Formula & Symmetry & Theory & Volume [Å³/atom] \\
\hline
Fe3PdPtNi & P3m1 & EAM (force field) & 12.1 \\